DFT results

Crystal  Symmetry  System  Functional  Remark  Result
alpha-quartz SiO2  P3221  N on O's site next to interstitial Cu, charge +2, spin 1, about C1 symmetry, nucleus: O with 2 Si at 1.63 to 1.67 Å, 3.46 Å from the atom with the most spin  r2SCAN on HSE06 geometries  in a test radical the isotropic part was over 25% off the all-electron value  isotropic ¹⁷O hyperfine coupling a -10.6 MHz; axial ¹⁷O hyperfine coupling b (A∥ = a + 2b) -2.72 MHz
HfO2  Pca21  interstitial H next to interstitial H, charge +1, spin 1/2, about C1 symmetry, nucleus: O with 4 Hf at 2.12 to 2.21 Å, 2.55 Å from the atom with the most spin  r2SCAN on HSE06 geometries  this charge is never the stable one; the electron may be partly the host's own; in a test radical the isotropic part was over 25% off the all-electron value  isotropic ¹⁷O hyperfine coupling a -19.1 MHz; axial ¹⁷O hyperfine coupling b (A∥ = a + 2b) -4.35 MHz
α-Al2O3  R-3c, no. 167  silicon substitutional on aluminum, charge 0, spin 1/2, about C3 symmetry, nucleus: O with 4 Al at 1.86 to 1.98 Å, 4.15 Å from the atom with the most spin, mean of 3 alike  PBEsol on HSE06 geometries  this charge is never the stable one  isotropic ¹⁷O hyperfine coupling a -11.1 MHz; axial ¹⁷O hyperfine coupling b (A∥ = a + 2b) -0.48 MHz; quadrupole coupling eQVzz/h of ¹⁷O 2.20 MHz; net spin on the atom (in its Voronoi cell) 0.004 electrons
InGaZnO4  P2/m, no. 10  lithium substitutional on zinc next to a nitrogen substitutional on oxygen, Ga and Zn ordered in rows, charge -1, spin 1/2, on the O site with 2 Ga and 2 Zn at a mean 2.03 Å, about Cs symmetry, nucleus: O with 2 Ga at 1.85 to 2.09 Å, 1 Zn at 1.95 Å and 1 Li at 1.99 Å, 2.78 Å from the atom with the most spin, mean of 2 alike  DD-PBE0 on HSE06 geometries  -  isotropic ¹⁷O hyperfine coupling a -12.5 MHz; axial ¹⁷O hyperfine coupling b (A∥ = a + 2b) -4.49 MHz; quadrupole coupling eQVzz/h of ¹⁷O -3.17 MHz; net spin on the atom (in its Voronoi cell) 0.024 electrons
wurtzite ZnO  -  phosphorus substitutional on oxygen, charge 0, spin 1/2, about C1 symmetry, nucleus: O with 4 Zn at 1.96 to 1.98 Å, 3.29 Å from the atom with the most spin  PBEsol on HSE06 geometries  -  isotropic ¹⁷O hyperfine coupling a -6.99 MHz; axial ¹⁷O hyperfine coupling b (A∥ = a + 2b) -4.87 MHz; quadrupole coupling eQVzz/h of ¹⁷O -0.72 MHz; net spin on the atom (in its Voronoi cell) 0.030 electrons
tetragonal rutile SnO2  -  vacancy on the tin sublattice next to a hydrogen interstitial, charge -2, spin 1/2, about C1 symmetry, nucleus: O with 2 Sn at 2.07 to 2.10 Å, with the most spin  PBEsol on HSE06 geometries  -  isotropic ¹⁷O hyperfine coupling a -20.9 MHz; axial ¹⁷O hyperfine coupling b (A∥ = a + 2b) -92.2 MHz; quadrupole coupling eQVzz/h of ¹⁷O -7.91 MHz; net spin on the atom (in its Voronoi cell) 0.642 electrons
HfZrO4  Pc  interstitial O, polar orthorhombic phase, Hf and Zr in alternate (001) planes, charge +1, spin 1/2, about C1 symmetry, nucleus: O with 2 Zr at 2.04 to 2.21 Å and 1 Hf at 2.14 Å, 2.45 Å from the atom with the most spin  HSE06  this charge is never the stable one  isotropic ¹⁷O hyperfine coupling a -4.35 MHz; axial ¹⁷O hyperfine coupling b (A∥ = a + 2b) -6.55 MHz; quadrupole coupling eQVzz/h of ¹⁷O 1.39 MHz; field-gradient asymmetry η 0.81; net spin on the atom (in its Voronoi cell) 0.036 electrons; net s spin on the atom (in its PAW sphere) 0.001 electrons
sinoite (Si2N2O)  -  copper substitutional on silicon, charge -2, spin 1/2, about C1 symmetry, nucleus: O with 1 Si at 1.57 Å and 1 Cu at 1.85 Å, 1.85 Å from the atom with the most spin  DD-PBE0 on HSE06 geometries  -  isotropic ¹⁷O hyperfine coupling a -34.1 MHz; axial ¹⁷O hyperfine coupling b (A∥ = a + 2b) -8.60 MHz; quadrupole coupling eQVzz/h of ¹⁷O -2.90 MHz; net spin on the atom (in its Voronoi cell) 0.045 electrons
zircon (ZrSiO4)  -  vacancy on the zirconium sublattice, charge +1, spin 1/2, about C1 symmetry, nucleus: O with 1 Si at 1.63 Å and 2 Zr at 2.11 to 2.32 Å, 2.77 Å from the atom with the most spin  HSE06  the state is in doubt  isotropic ¹⁷O hyperfine coupling a -5.70 MHz; axial ¹⁷O hyperfine coupling b (A∥ = a + 2b) -5.19 MHz; net spin on the atom (in its Voronoi cell) 0.027 electrons; net s spin on the atom (in its PAW sphere) 0.001 electrons; net p spin on the atom (in its PAW sphere) 0.025 electrons
beta-Ga2O3  -  nitrogen substitutional on oxygen next to a vacancy on the gallium sublattice, charge +3, spin 1/2, on the Ga site with 4 O at a mean 1.84 Å and the O site with 3 Ga at a mean 1.91 Å, about Cs symmetry, nucleus: O with 3 Ga at 1.86 to 1.92 Å, 3.89 Å from the atom with the most spin  HSE06  -  isotropic ¹⁷O hyperfine coupling a -7.84 MHz; axial ¹⁷O hyperfine coupling b (A∥ = a + 2b) -1.47 MHz; quadrupole coupling eQVzz/h of ¹⁷O 6.08 MHz; field-gradient asymmetry η 0.25; net spin on the atom (in its Voronoi cell) 0.008 electrons; net s spin on the atom (in its PAW sphere) 0.001 electrons
cubic In2O3  -  magnesium substitutional on indium, charge +1, spin 1, on the In site with 6 O at a mean 2.19 Å, about C1 symmetry, nucleus: O with 1 Mg at 2.06 Å and 2 In at 2.26 to 2.28 Å, 3.08 Å from the atom with the most spin  DD-PBE0 on HSE06 geometries  a lower, rearranged state exists  isotropic ¹⁷O hyperfine coupling a -24.0 MHz; axial ¹⁷O hyperfine coupling b (A∥ = a + 2b) -51.7 MHz; quadrupole coupling eQVzz/h of ¹⁷O -11.6 MHz; net spin on the atom (in its Voronoi cell) 0.690 electrons